First-principles data

1. monoclinic Ga2O3, F at the O position paired with Ca at the Ga position, charge +1, spin 1/2, on the O site with 3 Ga at a mean 1.91 Å and the Ga site with 6 O at a mean 2.00 Å, about C1 symmetry, nucleus: O with 2 Ga at 1.90 to 2.07 Å and 1 Ca at 2.31 Å, with the most spin: hybrid DFT (HSE06) principal ¹⁷O hyperfine value (smallest in size) 68.3 MHz, principal ¹⁷O hyperfine value (middle in size) 71.3 MHz, principal ¹⁷O hyperfine value (largest in size) -307 MHz, core-polarization part of the isotropic ¹⁷O hyperfine coupling 107 MHz
2. alpha-Al2O3 (R-3c), La on Al's site next to a vacancy of O, charge -1, spin 1/2, about C1 symmetry, nucleus: O with 4 Al at 1.85 to 1.97 Å, 3.62 Å from the atom with the most spin: hybrid DFT (HSE06) principal ¹⁷O hyperfine value (smallest in size) -43.8 MHz, principal ¹⁷O hyperfine value (middle in size) -43.9 MHz, principal ¹⁷O hyperfine value (largest in size) -55.1 MHz, core-polarization part of the isotropic ¹⁷O hyperfine coupling 2.04 MHz
3. HfZrO4 (Pc), Ti at the Hf position paired with Al at the Hf position, polar orthorhombic phase, Hf and Zr in alternate (001) planes, charge -2, spin 1/2, about C1 symmetry, nucleus: O with 1 Ti at 2.07 Å, 1 Zr at 2.10 Å and 1 Hf at 2.13 Å, 2.07 Å from the atom with the most spin: hybrid DFT (HSE06) principal ¹⁷O hyperfine value (smallest in size) -0.21 MHz, principal ¹⁷O hyperfine value (middle in size) 5.51 MHz, principal ¹⁷O hyperfine value (largest in size) 6.79 MHz, core-polarization part of the isotropic ¹⁷O hyperfine coupling 0.21 MHz
4. baddeleyite-type HfO2, native O interstitial paired with Nb at the Hf position, charge 0, spin 1/2, about C1 symmetry, nucleus: O with 3 Hf at 2.05 to 2.10 Å, 4.4 Å from the atom with the most spin: hybrid DFT (HSE06) (remark: this charge is never the stable one) principal ¹⁷O hyperfine value (smallest in size) -2.10 MHz, principal ¹⁷O hyperfine value (middle in size) -2.23 MHz, principal ¹⁷O hyperfine value (largest in size) -11.0 MHz, core-polarization part of the isotropic ¹⁷O hyperfine coupling 2.29 MHz
5. low quartz (SiO2), interstitial Na atom paired with S at the O position, charge 0, spin 1/2, about C1 symmetry, nucleus: O with 2 Si at 1.59 to 1.69 Å, 1.69 Å from the atom with the most spin: hybrid DFT (HSE06) principal ¹⁷O hyperfine value (smallest in size) -143 MHz, principal ¹⁷O hyperfine value (middle in size) -144 MHz, principal ¹⁷O hyperfine value (largest in size) -179 MHz, core-polarization part of the isotropic ¹⁷O hyperfine coupling 6.60 MHz
6. zircon (ZrSiO4), Al at the Si position, charge +1, spin 1, about C2 symmetry, nucleus: O with 1 Si at 1.63 Å and 2 Zr at 2.15 to 2.28 Å, 2.78 Å from the atom with the most spin, mean of 2 alike: hybrid DFT (HSE06) (remark: a lower, rearranged state exists) principal ¹⁷O hyperfine value (smallest in size) 0.50 MHz, principal ¹⁷O hyperfine value (middle in size) 0.55 MHz, principal ¹⁷O hyperfine value (largest in size) -6.40 MHz, core-polarization part of the isotropic ¹⁷O hyperfine coupling 1.79 MHz
7. monoclinic ZrO2, Ge at the Zr position paired with C at the O position, charge -1, spin 1/2, on the O site with 4 Zr at a mean 2.21 Å, about C1 symmetry, nucleus: O with 3 Zr at 2.04 to 2.15 Å, 2.71 Å from the atom with the most spin: hybrid DFT (HSE06) (remark: this charge is never the stable one) principal ¹⁷O hyperfine value (smallest in size) -4.85 MHz, principal ¹⁷O hyperfine value (middle in size) -5.33 MHz, principal ¹⁷O hyperfine value (largest in size) -12.9 MHz, core-polarization part of the isotropic ¹⁷O hyperfine coupling 1.78 MHz
8. MgO, Na at the Mg position, charge 0, spin 1/2, about Cs symmetry, nucleus: O with 6 Mg at 2.09 to 2.13 Å, 2.9 Å from the atom with the most spin, mean of 2 alike: hybrid DFT (HSE06) (remark: HSE06, which gave the structure, may spread the hole too far; its structure isn't quite that of the measured centre) principal ¹⁷O hyperfine value (smallest in size) 5.08 MHz, principal ¹⁷O hyperfine value (middle in size) 5.12 MHz, principal ¹⁷O hyperfine value (largest in size) -17.3 MHz, core-polarization part of the isotropic ¹⁷O hyperfine coupling 6.18 MHz
9. rutile GeO2, Zn at the Ge position, charge 0, spin 1, about Cs symmetry, nucleus: O with 2 Ge at 1.81 to 1.83 Å and 1 Zn at 1.95 Å, 4.04 Å from the atom with the most spin: hybrid DFT (HSE06) principal ¹⁷O hyperfine value (smallest in size) 1.23 MHz, principal ¹⁷O hyperfine value (middle in size) 1.24 MHz, principal ¹⁷O hyperfine value (largest in size) -16.2 MHz, core-polarization part of the isotropic ¹⁷O hyperfine coupling 4.71 MHz
10. hafnon (HfSiO4), Ni at the Hf position, charge -1, spin 3/2, about Cs symmetry, nucleus: O with 1 Si at 1.62 Å, 1 Ni at 2.13 Å and 1 Hf at 2.21 Å, 2.13 Å from the atom with the most spin: hybrid DFT (HSE06) principal ¹⁷O hyperfine value (smallest in size) -14.4 MHz, principal ¹⁷O hyperfine value (middle in size) -14.4 MHz, principal ¹⁷O hyperfine value (largest in size) -25.4 MHz, core-polarization part of the isotropic ¹⁷O hyperfine coupling 2.31 MHz
11. Si2N2O (Cmc21), Al on Si's site next to F on O's site, charge -1, spin 1/2, about C1 symmetry, nucleus: O with 2 Si at 1.62 to 1.63 Å, 3.9 Å from the atom with the most spin: hybrid DFT (HSE06) (remark: this charge is never the stable one) principal ¹⁷O hyperfine value (smallest in size) -8.29 MHz, principal ¹⁷O hyperfine value (middle in size) -8.40 MHz, principal ¹⁷O hyperfine value (largest in size) -10.2 MHz, core-polarization part of the isotropic ¹⁷O hyperfine coupling 0.25 MHz
12. cubic Y2O3 (Ia-3), Ge on Y's site next to interstitial H, charge -1, spin 1/2, on the Y site with 6 O at a mean 2.28 Å, about C1 symmetry, nucleus: O with 1 H at 0.99 Å and 3 Y at 2.28 to 2.38 Å, 3.23 Å from the atom with the most spin: hybrid DFT (HSE06) (remark: this charge is never the stable one) principal ¹⁷O hyperfine value (smallest in size) -29.9 MHz, principal ¹⁷O hyperfine value (middle in size) -30.1 MHz, principal ¹⁷O hyperfine value (largest in size) -49.0 MHz, core-polarization part of the isotropic ¹⁷O hyperfine coupling 4.63 MHz